compound & symmetry & system & method & result & experiment \\
\hline
Ni$_2$InSb & Pmma & +2% uniaxial strain along [001] & PBE & unit-cell edge length a 5.083 angstrom; cell parameter along the b axis 3.973 angstrom; lattice parameter c 7.025 angstrom; density 8.287 g/cm3; ⟨d$_{NN}$⟩ 2.586 angstrom; shortest bond length from Ni to its first coordination sphere 2.542 angstrom & - \\
ordered Hf$_{0.5}$Ti$_{0.5}$WMo & Imm2 & -1% biaxial strain in the (001) plane & PBEsol & unit-cell edge length a 5.176 angstrom; cell parameter along the b axis 5.244 angstrom; lattice parameter c 7.525 angstrom; density 12.78 g/cm3; ⟨d$_{NN}$⟩ 2.751 angstrom; shortest bond length from W to its first coordination sphere 2.618 angstrom & - \\
Y$_2$Al$_3$BN$_6$ & Cm & - & PBE & unit-cell edge length a 12.27 angstrom; cell parameter along the b axis 3.172 angstrom; lattice parameter c 7.683 angstrom; density 3.933 g/cm3; ⟨d$_{NN}$⟩ 1.840 angstrom; cell angle beta (conventional cell) 92.79 ° & - \\
In & R-3m & - & PBE & unit-cell edge length a 3.553 angstrom; lattice parameter c 7.628 angstrom; density 6.858 g/cm3; ⟨d$_{NN}$⟩ 3.267 angstrom; shortest In nearest-neighbor distance 3.267 angstrom & In (face-centred tetragonal, I4/mmm): density = 7.31 g/cm³ (293 K) \\
TaWS$_2$Se$_2$ & P3m1 & - & PBE+D3(BJ) & unit-cell edge length a 3.290 angstrom; lattice parameter c 12.38 angstrom; density 8.396 g/cm3; ⟨d$_{NN}$⟩ 2.479 angstrom & - \\
TaN & P63mc & - & PBEsol & unit-cell edge length a 3.124 angstrom; lattice parameter c 6.061 angstrom; density 12.64 g/cm3; ⟨d$_{NN}$⟩ 1.968 angstrom & TaN (phase not stated): density = 13.8 g/cm³ (given as specific gravity) \\
SrTiO$_2$Se & Pmm2 & at 7.5 GPa & LDA & unit-cell edge length a 3.820 angstrom; cell parameter along the b axis 4.717 angstrom; lattice parameter c 4.210 angstrom; density 5.395 g/cm3; ⟨d$_{NN}$⟩ 2.129 angstrom; shortest bond length from O to its first coordination sphere 1.739 angstrom & - \\
ZrS2 & - & sheet & PBE & unit-cell edge length a 3.679 angstrom; ⟨d$_{NN}$⟩ 2.571 angstrom; height difference Δz between the highest and lowest atoms 2.897 angstrom; shortest bond length from Zr to its first coordination sphere 2.571 angstrom; longest Zr bond length in the first coordination shell 2.571 angstrom & - \\